Relaxed structures from a DFT study of S on O's site near the interface of amorphous HfO2 on monolayer WS2

They can include metastable forms and reference structures, such as a clean host or a free molecule. Learned potentials proposed many of the starting structures, and made any amorphous part.

A periodic cell (H8Hf46O95S33W16, charge +2), relaxed in r2SCAN+rVV10:
198
Lattice="12.6808 0 0 0 10.9819 0 0 0 19.6542" pbc="T T T"
S 1.236 1.387 1.488
S 4.39 1.394 1.497
S 7.568 1.391 1.477
S 10.75 1.401 1.508
S 2.813 4.13 1.522
S 5.983 4.13 1.482
S 9.175 4.123 1.5
S 12.341 4.123 1.49
S 1.245 6.875 1.477
S 4.384 6.888 1.506
S 7.576 6.881 1.476
S 10.752 6.867 1.466
S 2.831 9.637 1.483
S 5.982 9.639 1.515
S 9.162 9.647 1.488
S 12.344 9.63 1.454
W 9.149 0.483 3.049
W 12.332 0.46 3.043
W 7.574 3.221 3.043
W 5.991 5.967 3.041
W 9.16 5.967 3.039
W 12.341 5.965 3.04
W 1.243 8.707 3.032
W 7.57 8.708 3.043
W 10.763 8.704 3.016
W 2.812 0.475 3.063
W 5.984 0.483 3.06
W 1.232 3.21 3.072
W 4.408 3.218 3.065
W 10.756 3.228 3.072
W 2.819 5.966 3.067
W 4.402 8.717 3.064
S 1.204 1.363 4.603
S 4.399 1.387 4.63
S 7.567 1.399 4.619
S 10.729 1.377 4.617
S 2.833 4.135 4.639
S 6 4.144 4.608
S 9.154 4.145 4.617
S 12.338 4.157 4.623
S 1.237 6.887 4.613
S 4.417 6.879 4.616
S 7.577 6.883 4.602
S 10.743 6.882 4.586
S 2.811 9.621 4.622
S 5.996 9.628 4.627
S 9.17 9.603 4.57
S 12.34 9.602 4.581
H 8.897 10.124 6.717
H 11.361 7.41 6.874
O 2.284 1.885 7.035
H 8.921 3.421 7.098
O 11.918 2.635 7.244
O 11.85 10.739 7.259
H 6.357 5.482 7.423
O 12.184 7.542 7.367
O 9.076 10.794 7.388
Hf 10.617 1.23 7.515
O 1.587 4.837 7.6
O 6.667 6.387 7.606
O 3.576 6.784 7.607
O 5.388 3.988 7.791
O 8.889 2.869 7.901
O 4.282 9.946 7.893
O 1.879 9.92 8.045
Hf 0.972 2.887 8.089
Hf 3.643 4.884 8.145
O 5.16 1.232 8.333
O 11.135 5.051 8.347
Hf 3.094 0.692 8.374
Hf 12.621 9.36 8.365
Hf 0.173 5.932 8.615
O 7.528 9.045 8.564
Hf 6.593 2.694 8.719
Hf 3.218 8.369 8.657
Hf 5.963 10.315 8.9
O 1.266 7.646 9.119
O 3.019 3.125 9.184
O 7.475 0.773 9.322
Hf 7.215 7.094 9.299
O 10.415 0.797 9.444
O 1.015 1.354 9.368
O 9.146 6.504 9.366
O 10.698 8.878 9.418
Hf 9.103 10.091 9.443
Hf 9.681 4.466 9.538
O 7.566 4.468 9.582
O 5.265 8.127 9.596
O 0.705 4.271 9.957
O 3.598 5.508 10.108
O 0.34 9.84 10.313
O 3.115 0.271 10.405
O 12.258 6.562 10.549
O 11.143 3.253 10.608
O 5.976 2.711 10.651
O 3.03 8.333 10.789
O 5.719 10.69 10.828
Hf 2.461 3.871 10.942
O 8.455 8.539 10.9
Hf 10.227 7.384 10.959
O 8.581 2.714 11.064
O 6.441 6.16 11.105
Hf 1.121 0.548 11.18
Hf 0.829 8.123 11.222
Hf 10.333 1.616 11.349
O 10.171 5.375 11.326
Hf 4.568 6.981 11.251
O 8.885 10.958 11.356
Hf 7.123 1.095 11.485
Hf 7.108 4.204 11.588
Hf 12.12 4.726 11.785
Hf 4.003 10.189 11.903
O 1.733 2.315 12.143
O 12.02 0.768 12.23
O 1.48 5.184 12.215
O 11.609 8.357 12.154
O 5.276 8.608 12.431
O 1.954 10.109 12.442
S 4.392 3.492 12.559
Hf 8.283 9.293 12.813
O 6.932 2.421 13.11
O 3.802 6.627 13.109
O 9.284 7.375 13.057
O 1.417 7.749 13.071
O 8.336 4.643 13.168
O 7.11 10.854 13.192
O 4.442 0.484 13.268
O 9.808 1.685 13.345
O 12.227 3.498 13.426
O 11.884 6.046 13.485
O 9.96 9.822 13.598
O 3.296 3.93 13.841
Hf 2.076 6.031 14.019
O 6.063 5.972 14.069
Hf 11.081 7.898 14.12
Hf 11.209 0.327 14.159
Hf 1.356 2.561 14.185
Hf 5.11 7.789 14.302
Hf 8.565 2.943 14.403
O 7.232 8.317 14.438
Hf 1.636 9.377 14.387
Hf 5.918 0.829 14.535
Hf 8.083 6.283 14.455
O 12.284 9.535 14.608
O 1.693 0.499 14.658
O 3.619 9.109 14.812
Hf 5.126 4.413 14.988
Hf 11.593 4.736 15.108
O 1.067 4.52 15.2
O 9.925 5.989 15.266
O 12.473 1.774 15.372
O 4.935 2.398 15.447
O 1.609 7.448 15.393
O 7.414 4.447 15.53
O 7.576 1.702 15.643
O 10.166 3.268 15.571
O 3.661 5.736 15.603
O 10.236 0.519 15.846
O 5.771 10.279 15.763
O 9.899 8.645 15.905
O 2.309 2.526 16.127
O 12.018 6.726 16.084
O 5.307 7.8 16.332
O 7.871 6.857 16.519
Hf 7.151 8.846 16.65
O 1.687 9.617 16.624
Hf 1.296 0.671 16.725
Hf 3.955 9.439 16.864
O 5.326 4.424 16.998
Hf 11.248 2.089 17.077
O 11.901 4.165 17.11
Hf 10.235 7.054 17.119
Hf 0.877 7.708 17.202
O 8.137 10.484 17.232
Hf 4.237 2.312 17.337
Hf 1.273 3.945 17.262
O 12.116 0.082 17.42
O 3.344 0.446 17.398
Hf 10.292 10.151 17.379
Hf 7.283 5.072 17.495
Hf 7.778 1.496 17.626
Hf 3.811 5.943 17.611
O 1.621 5.899 17.811
O 3.119 7.875 17.851
O 11.67 8.357 17.933
O 0.539 2.211 17.999
O 5.851 1.518 18.129
O 3.195 3.934 18.149
O 9.808 1.22 18.233
O 7.959 3.4 18.16
O 5.71 9.316 18.187
O 9.24 5.65 18.308
O 9.008 8.442 18.259
O 5.745 6.196 18.571
H 5.898 10.129 18.68
H 9.625 4.886 18.755
H 5.896 7.047 19.005
H 8.894 8.272 19.201

A periodic cell (H8Hf46O95S33W16, charge +2), relaxed in r2SCAN+rVV10:
198
Lattice="12.6808 0 0 0 10.9819 0 0 0 19.6542" pbc="T T T"
S 1.274 1.39 1.501
S 4.428 1.396 1.506
S 7.603 1.393 1.482
S 10.79 1.402 1.517
S 2.85 4.131 1.525
S 6.017 4.131 1.492
S 9.211 4.124 1.501
S 12.379 4.125 1.497
S 1.282 6.879 1.484
S 4.422 6.897 1.515
S 7.608 6.885 1.48
S 10.789 6.87 1.469
S 2.868 9.642 1.493
S 6.019 9.642 1.521
S 12.383 9.636 1.464
S 9.199 9.651 1.499
W 7.61 3.224 3.048
W 6.027 5.97 3.049
W 9.195 5.969 3.04
W 12.377 5.967 3.045
W 1.28 8.711 3.041
W 10.801 8.707 3.023
W 2.85 0.478 3.074
W 6.021 0.485 3.068
W 9.186 0.486 3.056
W 12.372 0.463 3.056
W 1.27 3.214 3.082
W 4.444 3.221 3.074
W 10.792 3.232 3.077
W 2.856 5.968 3.071
W 4.44 8.722 3.074
W 7.606 8.711 3.051
S 1.246 1.37 4.619
S 4.438 1.391 4.64
S 7.603 1.404 4.625
S 10.766 1.381 4.624
S 2.869 4.141 4.646
S 6.037 4.147 4.617
S 9.19 4.149 4.62
S 12.373 4.159 4.63
S 1.273 6.888 4.619
S 4.453 6.883 4.623
S 7.614 6.884 4.608
S 10.776 6.883 4.587
S 2.848 9.623 4.632
S 6.035 9.631 4.636
S 9.208 9.606 4.578
S 12.377 9.603 4.591
H 8.824 10.174 6.721
H 11.297 7.447 6.886
O 2.368 1.939 7.088
H 8.856 3.419 7.073
O 11.961 2.614 7.282
O 11.854 10.692 7.288
H 6.322 5.487 7.426
O 12.13 7.535 7.37
O 9.055 10.834 7.386
Hf 10.659 1.204 7.494
O 1.567 4.805 7.596
O 6.659 6.373 7.634
O 3.605 6.735 7.592
O 5.362 3.945 7.803
O 8.804 2.883 7.886
O 4.292 9.91 7.885
O 1.88 9.838 8.01
Hf 1.006 2.852 8.17
Hf 3.604 4.845 8.177
O 11.046 5.006 8.287
Hf 3.07 0.61 8.362
O 5.137 1.227 8.393
Hf 12.63 9.312 8.409
Hf 0.104 5.877 8.544
O 7.51 9.081 8.541
Hf 3.223 8.312 8.645
Hf 6.591 2.695 8.706
Hf 5.939 10.321 8.943
O 1.278 7.539 9.073
O 1.042 1.201 9.305
O 2.945 3.187 9.315
Hf 7.188 7.147 9.301
O 7.447 0.804 9.363
O 10.402 0.808 9.427
O 9.093 6.474 9.374
O 10.665 8.898 9.423
Hf 9.084 10.121 9.433
Hf 9.628 4.452 9.518
O 7.496 4.395 9.626
O 5.271 8.152 9.608
O 0.647 4.242 9.968
O 3.599 5.561 10.099
O 3.165 0.215 10.381
O 12.126 6.547 10.412
O 0.412 9.699 10.362
O 11.088 3.265 10.58
O 5.87 2.678 10.78
O 3.023 8.308 10.774
Hf 10.185 7.396 10.932
O 8.412 8.554 10.883
O 5.79 10.645 10.893
O 8.535 2.688 11.073
Hf 2.429 3.987 11.081
O 6.471 6.191 11.122
Hf 1.144 0.49 11.173
Hf 0.847 7.913 11.198
Hf 10.339 1.609 11.34
O 10.14 5.378 11.342
Hf 4.566 6.978 11.254
O 8.901 10.953 11.359
Hf 7.169 1.064 11.566
Hf 7.152 4.25 11.675
Hf 12.071 4.744 11.721
Hf 4.027 10.175 11.928
S 4.698 3.268 11.956
O 1.381 5.549 11.96
O 1.662 2.316 12.056
O 11.628 8.253 12.133
O 12.016 0.738 12.179
O 5.228 8.558 12.496
O 2.055 10.246 12.507
Hf 8.263 9.25 12.827
O 9.278 7.374 13.035
O 1.54 7.882 13.042
O 6.971 2.446 13.146
O 3.797 6.473 13.075
O 4.562 0.506 13.229
O 8.418 4.65 13.168
O 9.84 1.708 13.326
O 7.198 10.868 13.277
O 12.293 3.581 13.374
O 2.957 4.002 13.564
O 12.127 6.13 13.623
O 9.963 9.811 13.551
Hf 1.87 6.072 13.965
Hf 11.209 0.347 14.148
Hf 1.385 2.6 14.138
O 6.071 5.793 14.073
Hf 11.065 7.93 14.093
Hf 5.046 7.654 14.33
Hf 8.606 2.964 14.443
O 7.174 8.245 14.426
Hf 1.645 9.438 14.398
Hf 8.103 6.262 14.495
Hf 5.954 0.835 14.58
O 12.287 9.568 14.55
O 1.758 0.546 14.664
Hf 4.717 4.406 14.653
O 3.618 9.042 14.82
Hf 11.621 4.768 15.194
O 10.028 6.135 15.198
O 12.492 1.774 15.343
O 4.877 2.444 15.276
O 1.031 4.544 15.26
O 1.431 7.496 15.371
O 3.516 5.835 15.474
O 10.25 3.263 15.557
O 7.802 4.501 15.595
O 7.577 1.744 15.675
O 10.231 0.525 15.826
O 5.747 10.256 15.771
O 9.965 8.674 15.897
O 2.346 2.593 16.092
O 12.05 6.545 16.391
O 5.269 7.724 16.361
O 7.886 6.901 16.533
O 1.702 9.651 16.619
Hf 1.334 0.708 16.709
O 5.323 4.521 16.659
Hf 7.113 8.848 16.671
Hf 3.941 9.471 16.849
Hf 11.294 2.077 17.072
Hf 4.268 2.383 17.221
O 11.928 4.088 17.168
Hf 10.243 7.091 17.15
Hf 0.887 7.715 17.246
O 8.122 10.483 17.209
O 3.378 0.494 17.333
Hf 1.309 3.969 17.282
O 12.135 0.108 17.396
Hf 7.267 5.049 17.437
Hf 10.311 10.165 17.372
Hf 3.858 6 17.495
Hf 7.787 1.504 17.649
O 1.694 5.909 17.827
O 3.102 7.907 17.827
O 11.671 8.446 17.937
O 5.834 1.525 18.041
O 0.628 2.199 18.007
O 3.3 3.981 18.085
O 9.818 1.237 18.223
O 7.866 3.402 18.23
O 9.24 5.619 18.248
O 5.682 9.316 18.191
O 9.023 8.476 18.282
O 5.716 6.081 18.561
H 9.624 4.864 18.71
H 5.869 10.141 18.663
H 5.876 6.837 19.14
H 8.923 8.352 19.232

A periodic cell (H8Hf46O95S33W16), relaxed in r2SCAN+rVV10:
198
Lattice="12.6808 0 0 0 10.9819 0 0 0 19.6542" pbc="T T T"
S 1.362 1.391 1.516
S 4.508 1.396 1.525
S 7.676 1.391 1.491
S 10.875 1.396 1.515
S 6.091 4.132 1.506
S 9.29 4.118 1.501
S 12.467 4.124 1.509
S 1.369 6.877 1.511
S 4.497 6.896 1.543
S 7.681 6.877 1.484
S 10.875 6.863 1.47
S 2.951 9.639 1.515
S 6.095 9.636 1.526
S 9.285 9.648 1.498
S 12.476 9.63 1.473
S 2.935 4.134 1.553
W 9.276 5.965 3.039
W 10.886 8.701 3.022
W 2.933 0.477 3.094
W 6.103 0.48 3.081
W 9.269 0.485 3.056
W 12.454 0.461 3.064
W 1.351 3.212 3.101
W 4.526 3.219 3.096
W 7.69 3.222 3.055
W 10.874 3.226 3.079
W 2.938 5.967 3.104
W 6.107 5.968 3.066
W 12.457 5.963 3.061
W 1.362 8.709 3.063
W 4.523 8.72 3.095
W 7.687 8.706 3.051
S 1.325 1.368 4.64
S 7.69 1.399 4.633
S 10.847 1.376 4.628
S 6.125 4.145 4.633
S 9.273 4.147 4.621
S 12.446 4.153 4.645
S 1.348 6.885 4.645
S 4.541 6.884 4.649
S 7.702 6.883 4.614
S 10.852 6.881 4.592
S 6.125 9.627 4.649
S 9.293 9.6 4.568
S 12.451 9.601 4.601
S 4.523 1.388 4.659
S 2.949 4.134 4.672
S 2.93 9.623 4.654
H 9.046 10.054 6.689
H 11.3 7.383 6.993
H 9.078 3.33 7.082
O 2.453 1.877 7.164
O 12.089 2.531 7.279
O 11.953 10.614 7.296
O 9.194 10.74 7.349
H 6.325 5.386 7.399
O 12.173 7.471 7.396
Hf 10.763 1.145 7.543
O 6.657 6.292 7.523
O 3.6 6.653 7.48
O 1.595 4.728 7.6
O 5.344 3.855 7.755
O 9.019 2.763 7.87
O 4.315 9.713 7.869
O 1.931 9.7 8.039
O 5.182 1.036 8.239
Hf 3.628 4.788 8.179
Hf 3.107 0.428 8.336
Hf 1.089 2.785 8.254
O 11.104 4.931 8.273
O 7.577 8.943 8.468
Hf 12.669 9.24 8.464
Hf 6.605 2.536 8.587
Hf 0.151 5.803 8.574
Hf 3.289 8.117 8.708
Hf 5.989 10.155 8.865
O 1.313 7.457 9.122
O 7.525 0.627 9.226
Hf 7.217 7.006 9.229
O 1.049 1.118 9.335
O 9.165 6.433 9.341
O 10.491 0.713 9.449
O 2.986 3.209 9.429
O 7.566 4.404 9.428
O 10.712 8.837 9.426
Hf 9.105 10.05 9.411
Hf 9.668 4.387 9.505
O 5.303 8.004 9.605
O 0.7 4.238 10.01
O 3.557 5.698 9.992
O 3.167 0.14 10.343
O 6.081 2.528 10.45
O 12.115 6.509 10.422
O 0.46 9.647 10.415
O 11.17 3.209 10.57
O 8.435 8.539 10.847
O 5.797 10.553 10.792
Hf 10.175 7.349 10.937
O 3.07 8.234 10.877
O 8.636 2.678 10.966
O 6.592 6.197 11.069
Hf 1.159 0.467 11.223
Hf 2.498 3.999 11.191
Hf 0.873 7.839 11.238
Hf 10.352 1.573 11.327
O 8.901 10.936 11.324
Hf 7.129 1.042 11.415
O 10.148 5.313 11.358
Hf 4.622 6.816 11.376
Hf 7.129 4.161 11.452
Hf 12.084 4.712 11.705
Hf 4.039 10.105 11.86
O 1.385 5.609 11.975
O 1.698 2.322 12.088
O 11.6 8.22 12.142
O 12.037 0.734 12.231
S 4.798 4.189 12.169
O 5.29 8.528 12.472
O 2.098 10.262 12.551
Hf 8.226 9.279 12.779
O 6.947 2.399 13.004
O 9.236 7.385 13.018
O 4.521 0.565 13.071
O 8.222 4.694 13.112
O 1.431 7.931 13.112
O 7.114 10.86 13.189
O 9.815 1.737 13.304
O 3.703 6.639 13.289
O 12.261 3.609 13.397
O 9.918 9.837 13.545
O 2.66 4.121 13.745
O 12.109 6.158 13.701
Hf 1.735 6.11 14.058
Hf 11.007 7.966 14.086
Hf 11.143 0.381 14.178
Hf 1.297 2.643 14.185
Hf 8.514 3.019 14.336
O 5.957 5.985 14.342
Hf 5.87 0.912 14.443
Hf 5.028 7.825 14.376
O 7.189 8.335 14.444
Hf 1.578 9.489 14.436
Hf 8.011 6.295 14.459
O 12.213 9.609 14.582
O 1.686 0.583 14.71
Hf 4.53 4.535 14.656
O 3.529 9.126 14.89
O 4.76 2.525 15.2
O 9.95 6.208 15.2
Hf 11.508 4.812 15.252
O 12.407 1.795 15.389
O 0.863 4.596 15.4
O 1.312 7.563 15.45
O 10.153 3.287 15.521
O 7.483 1.81 15.579
O 7.769 4.537 15.575
O 3.305 5.828 15.647
O 5.7 10.322 15.668
O 10.14 0.565 15.845
O 9.886 8.744 15.924
O 2.235 2.639 16.156
O 5.219 7.852 16.421
O 11.942 6.562 16.494
O 7.818 6.956 16.536
Hf 7.056 8.929 16.631
O 5.232 4.523 16.718
O 1.61 9.702 16.697
Hf 1.249 0.753 16.755
Hf 3.862 9.521 16.9
Hf 11.189 2.115 17.087
Hf 4.196 2.46 17.171
O 11.774 4.109 17.243
Hf 10.124 7.146 17.161
O 8.046 10.562 17.217
Hf 0.782 7.756 17.316
O 12.035 0.151 17.444
O 3.308 0.555 17.352
Hf 1.182 4.018 17.356
Hf 7.173 5.099 17.391
Hf 10.219 10.211 17.397
Hf 7.712 1.587 17.548
Hf 3.742 6.001 17.583
O 3.026 7.941 17.881
O 5.772 1.579 17.988
O 1.57 5.95 17.964
O 11.559 8.502 17.988
O 0.516 2.236 18.06
O 3.196 3.998 18.142
O 9.71 1.307 18.239
O 7.785 3.464 18.211
O 5.617 9.517 18.176
O 9.141 5.678 18.278
O 8.9 8.537 18.297
H 5.796 10.408 18.519
O 5.658 6.15 18.575
H 9.532 4.888 18.668
H 5.833 6.975 19.043
H 8.773 8.381 19.238

A periodic cell (H8Hf46O95S33W16, charge +3, net moment 1 μB), relaxed in r2SCAN+rVV10:
198
Lattice="12.6808 0 0 0 10.9819 0 0 0 19.6542" pbc="T T T"
S 1.239 1.361 1.495
S 4.395 1.367 1.509
S 7.569 1.369 1.486
S 10.751 1.375 1.512
S 2.817 4.104 1.534
S 5.984 4.109 1.49
S 9.173 4.102 1.503
S 12.343 4.099 1.496
S 1.249 6.848 1.491
S 10.753 6.845 1.473
S 4.39 6.862 1.52
S 7.576 6.859 1.484
S 2.833 9.608 1.499
S 5.983 9.611 1.525
S 9.162 9.623 1.497
S 12.347 9.602 1.465
W 12.332 0.435 3.047
W 7.574 3.2 3.046
W 5.995 5.943 3.05
W 9.16 5.944 3.041
W 12.338 5.939 3.045
W 1.243 8.679 3.043
W 10.764 8.681 3.022
W 2.813 0.45 3.072
W 5.988 0.457 3.067
W 9.152 0.461 3.051
W 1.234 3.182 3.078
W 4.411 3.192 3.072
W 10.755 3.205 3.069
W 2.823 5.939 3.077
W 4.404 8.689 3.076
W 7.571 8.685 3.05
S 1.208 1.34 4.604
S 4.404 1.363 4.633
S 7.573 1.377 4.62
S 10.731 1.357 4.613
S 2.833 4.106 4.64
S 6.005 4.12 4.612
S 9.157 4.123 4.615
S 12.334 4.129 4.619
S 1.236 6.856 4.616
S 4.422 6.852 4.623
S 7.582 6.86 4.607
S 10.742 6.857 4.587
S 2.814 9.594 4.627
S 6.001 9.604 4.633
S 9.173 9.584 4.574
S 12.338 9.58 4.584
H 8.905 10.121 6.735
O 2.277 1.888 7.014
H 11.286 7.409 6.97
H 8.941 3.429 7.109
O 11.927 2.626 7.209
O 11.838 10.727 7.237
H 6.357 5.489 7.435
O 12.157 7.543 7.367
O 9.072 10.813 7.386
Hf 10.622 1.23 7.537
O 1.586 4.843 7.584
O 6.679 6.395 7.589
O 3.575 6.791 7.59
O 5.387 3.998 7.78
O 8.901 2.865 7.902
O 4.281 9.953 7.883
O 1.876 9.925 8.028
Hf 0.969 2.893 8.082
Hf 3.643 4.892 8.148
O 5.157 1.238 8.323
O 11.135 5.048 8.338
Hf 3.09 0.697 8.368
Hf 12.617 9.362 8.365
Hf 0.172 5.933 8.615
Hf 3.217 8.374 8.649
O 7.529 9.053 8.558
Hf 6.59 2.7 8.721
Hf 5.961 10.321 8.899
O 1.263 7.653 9.103
O 3.011 3.127 9.171
O 7.474 0.781 9.32
Hf 7.216 7.1 9.294
O 1.008 1.355 9.354
O 9.148 6.511 9.362
O 10.694 8.883 9.412
O 10.43 0.791 9.455
Hf 9.681 4.473 9.54
Hf 9.099 10.096 9.451
O 7.565 4.474 9.574
O 5.264 8.134 9.587
O 0.705 4.276 9.946
O 3.598 5.513 10.102
O 0.339 9.844 10.308
O 3.11 0.275 10.395
O 12.258 6.568 10.544
O 5.973 2.721 10.648
O 11.144 3.258 10.606
O 3.027 8.338 10.78
O 5.717 10.699 10.825
Hf 2.46 3.874 10.937
O 8.454 8.548 10.898
Hf 10.226 7.39 10.959
O 8.58 2.725 11.062
O 6.439 6.168 11.096
Hf 1.116 0.554 11.175
Hf 4.567 6.991 11.249
Hf 0.829 8.127 11.219
O 10.171 5.382 11.325
Hf 10.333 1.625 11.356
O 8.884 10.968 11.357
Hf 7.12 1.103 11.485
Hf 7.107 4.213 11.585
Hf 12.12 4.731 11.785
Hf 4 10.199 11.899
O 1.73 2.322 12.136
O 12.02 0.774 12.233
O 1.48 5.19 12.206
O 11.61 8.364 12.151
O 5.27 8.616 12.429
O 1.952 10.12 12.438
S 4.389 3.5 12.558
Hf 8.284 9.303 12.813
O 6.931 2.432 13.107
O 3.801 6.633 13.106
O 9.284 7.385 13.057
O 1.416 7.758 13.068
O 8.333 4.654 13.166
O 7.108 10.863 13.19
O 4.44 0.496 13.263
O 9.809 1.694 13.348
O 12.227 3.503 13.427
O 11.885 6.052 13.482
O 9.961 9.831 13.6
O 3.294 3.936 13.839
Hf 2.074 6.038 14.013
O 6.062 5.982 14.068
Hf 11.084 7.907 14.117
Hf 11.209 0.335 14.162
Hf 1.359 2.568 14.183
Hf 5.107 7.798 14.3
Hf 8.565 2.955 14.4
O 7.229 8.329 14.438
Hf 1.637 9.387 14.383
Hf 5.915 0.84 14.53
Hf 8.082 6.294 14.453
O 12.286 9.543 14.611
O 1.694 0.509 14.659
O 3.621 9.122 14.812
Hf 5.125 4.422 14.984
Hf 11.593 4.744 15.105
O 1.066 4.528 15.199
O 9.924 5.998 15.266
O 12.475 1.783 15.378
O 4.938 2.408 15.45
O 1.616 7.457 15.39
O 7.414 4.457 15.532
O 7.576 1.712 15.639
O 10.165 3.277 15.575
O 3.659 5.745 15.598
O 5.772 10.294 15.766
O 10.236 0.53 15.853
O 9.896 8.659 15.91
O 2.313 2.535 16.13
O 12.017 6.742 16.075
O 5.306 7.811 16.336
O 7.869 6.871 16.52
Hf 7.151 8.863 16.641
O 1.688 9.627 16.624
Hf 1.296 0.681 16.726
Hf 3.954 9.45 16.862
O 5.324 4.439 16.999
Hf 11.25 2.101 17.078
O 11.901 4.178 17.113
Hf 10.233 7.063 17.114
Hf 0.876 7.718 17.194
O 8.137 10.497 17.249
Hf 4.237 2.322 17.336
Hf 1.274 3.956 17.259
O 12.116 0.093 17.433
O 3.343 0.457 17.407
Hf 10.292 10.16 17.379
Hf 7.277 5.087 17.491
Hf 7.78 1.513 17.616
Hf 3.809 5.957 17.601
O 1.621 5.911 17.813
O 3.123 7.888 17.861
O 11.672 8.36 17.941
O 0.541 2.224 18.007
O 5.853 1.527 18.139
O 9.806 1.243 18.243
O 7.947 3.417 18.177
O 3.196 3.945 18.159
O 5.711 9.341 18.192
O 9.241 5.66 18.316
O 9.011 8.447 18.266
O 5.74 6.217 18.582
H 5.902 10.185 18.63
H 9.63 4.865 18.699
H 5.886 7.103 18.945
H 8.895 8.251 19.201

A periodic cell (H8Hf46O95S33W16, charge +2, net moment 2 μB), relaxed in r2SCAN+rVV10:
198
Lattice="12.6808 0 0 0 10.9819 0 0 0 19.6542" pbc="T T T"
S 1.334 1.351 1.512
S 4.483 1.356 1.524
S 7.651 1.356 1.488
S 10.845 1.36 1.51
S 2.909 4.094 1.549
S 6.065 4.099 1.502
S 9.26 4.086 1.496
S 12.439 4.088 1.503
S 1.342 6.837 1.51
S 7.655 6.843 1.484
S 10.846 6.831 1.47
S 4.474 6.854 1.542
S 2.924 9.597 1.518
S 6.069 9.596 1.529
S 9.257 9.61 1.5
S 12.446 9.591 1.473
W 9.241 0.45 3.049
W 7.662 3.188 3.047
W 9.247 5.931 3.034
W 10.858 8.667 3.022
W 2.904 0.439 3.09
W 6.077 0.443 3.076
W 12.425 0.424 3.057
W 1.324 3.172 3.093
W 4.499 3.181 3.089
W 10.844 3.192 3.067
W 2.912 5.927 3.098
W 6.082 5.932 3.063
W 12.426 5.926 3.054
W 1.333 8.668 3.06
W 4.495 8.678 3.094
W 7.66 8.671 3.051
S 1.299 1.331 4.627
S 10.819 1.345 4.614
S 4.497 1.35 4.649
S 7.665 1.366 4.622
S 6.099 4.107 4.625
S 9.247 4.112 4.611
S 12.416 4.114 4.629
S 1.319 6.843 4.634
S 4.514 6.841 4.643
S 7.677 6.847 4.608
S 10.825 6.844 4.586
S 2.903 9.582 4.644
S 6.098 9.591 4.643
S 9.266 9.57 4.568
S 12.423 9.568 4.594
S 2.92 4.092 4.659
H 8.989 10.071 6.706
H 11.252 7.411 7.027
O 2.41 1.913 7.111
H 9.037 3.359 7.077
O 12.047 2.544 7.224
O 11.906 10.629 7.262
O 9.146 10.774 7.345
H 6.326 5.434 7.385
O 12.145 7.502 7.383
Hf 10.723 1.161 7.53
O 6.678 6.334 7.507
O 1.597 4.758 7.595
O 3.609 6.674 7.553
O 5.351 3.895 7.754
O 4.305 9.809 7.837
O 8.977 2.792 7.866
O 1.908 9.78 8.008
Hf 1.038 2.816 8.206
Hf 3.629 4.794 8.205
Hf 3.103 0.524 8.335
O 5.176 1.11 8.26
O 11.109 4.949 8.254
Hf 12.651 9.279 8.444
O 7.566 8.981 8.473
Hf 6.611 2.59 8.61
Hf 0.145 5.841 8.558
Hf 3.253 8.231 8.65
Hf 5.981 10.207 8.86
O 1.301 7.506 9.087
O 7.507 0.678 9.245
Hf 7.226 7.035 9.22
O 1.022 1.161 9.311
O 9.169 6.465 9.331
O 10.476 0.736 9.439
O 2.968 3.171 9.385
O 7.566 4.446 9.441
O 10.703 8.867 9.424
Hf 9.095 10.073 9.415
Hf 9.675 4.416 9.493
O 5.303 8.069 9.564
O 0.694 4.241 9.987
O 3.605 5.582 10.094
O 3.154 0.191 10.342
O 12.125 6.523 10.41
O 0.45 9.674 10.396
O 6.061 2.587 10.496
O 11.16 3.232 10.56
O 3.061 8.284 10.784
O 5.789 10.58 10.795
Hf 10.184 7.375 10.932
O 8.428 8.549 10.851
O 8.624 2.707 10.962
Hf 2.465 3.987 11.139
O 6.528 6.196 11.061
Hf 1.142 0.492 11.196
Hf 0.868 7.87 11.219
Hf 10.345 1.595 11.321
O 10.144 5.341 11.344
Hf 4.612 6.949 11.28
O 8.892 10.954 11.324
Hf 7.124 1.056 11.431
Hf 7.164 4.202 11.471
Hf 12.079 4.724 11.709
Hf 4.026 10.187 11.883
O 1.371 5.58 11.964
O 1.703 2.327 12.09
O 11.628 8.228 12.139
O 12.028 0.756 12.214
S 4.811 3.864 12.242
O 5.209 8.566 12.495
O 2.079 10.279 12.53
Hf 8.234 9.288 12.784
O 6.943 2.432 13.009
O 9.249 7.399 13.018
O 4.539 0.641 13.069
O 8.263 4.699 13.119
O 3.785 6.462 13.123
O 1.546 7.911 13.065
O 7.122 10.877 13.2
O 9.809 1.744 13.297
O 12.273 3.615 13.397
O 9.928 9.844 13.536
O 12.133 6.166 13.691
O 2.702 4.117 13.76
Hf 1.751 6.09 14.023
Hf 11.018 7.969 14.087
Hf 11.152 0.388 14.165
Hf 1.317 2.634 14.185
O 5.984 5.911 14.297
Hf 8.539 3.027 14.357
Hf 5.002 7.728 14.357
O 7.148 8.312 14.415
Hf 1.592 9.482 14.415
Hf 5.887 0.911 14.477
Hf 8.031 6.298 14.463
O 12.231 9.615 14.55
O 1.717 0.578 14.706
Hf 4.566 4.497 14.706
O 3.546 9.086 14.858
Hf 11.536 4.812 15.246
O 9.969 6.202 15.191
O 4.777 2.495 15.262
O 12.427 1.79 15.381
O 0.9 4.601 15.392
O 1.298 7.556 15.406
O 10.175 3.288 15.523
O 7.495 1.815 15.586
O 7.787 4.541 15.59
O 3.395 5.939 15.57
O 5.685 10.344 15.701
O 10.154 0.569 15.835
O 9.907 8.738 15.905
O 2.25 2.633 16.161
O 5.234 7.84 16.392
O 11.956 6.553 16.49
O 7.831 6.961 16.526
Hf 7.058 8.926 16.615
Hf 1.259 0.743 16.748
O 5.238 4.538 16.724
O 1.629 9.692 16.661
Hf 3.879 9.52 16.872
Hf 11.207 2.109 17.083
Hf 4.199 2.428 17.216
O 11.797 4.104 17.235
Hf 10.14 7.143 17.154
O 8.055 10.559 17.193
Hf 0.795 7.756 17.283
O 12.048 0.143 17.433
O 3.31 0.54 17.376
Hf 1.198 4.008 17.355
Hf 7.188 5.106 17.402
Hf 10.229 10.208 17.38
Hf 7.723 1.583 17.559
Hf 3.761 6.025 17.557
O 1.601 5.955 17.922
O 3.045 7.951 17.867
O 5.787 1.566 18.027
O 11.574 8.497 17.975
O 0.531 2.226 18.062
O 3.212 4.01 18.136
O 9.722 1.301 18.238
O 7.784 3.464 18.221
O 5.633 9.475 18.175
O 9.154 5.68 18.28
O 8.916 8.539 18.283
H 5.817 10.363 18.524
H 9.552 4.882 18.647
O 5.662 6.183 18.573
H 5.831 7.048 18.966
H 8.79 8.383 19.223
